DFT results

| Compound | Space group | Functional | Remark | Result |
|---|---|---|---|---|
| Ca2LaIrO6 | P21/c, #14 | DFT (r2SCAN) | - | incompressibility 128 GPa |
| Sr2MgRh4Ge3 | P-4m2, #115 | DFT (r2SCAN) | metallic, and in good metals electrons carry most of the heat | Pugh ratio (K/G) 2.46; longitudinal wave speed c_L 4.82 km s⁻¹; shear wave velocity 2.47 km s⁻¹; Debye velocity 2.77 km s⁻¹; Debye temperature θ_D 309 K; minimum phonon thermal conductivity 0.76 W/(m·K) |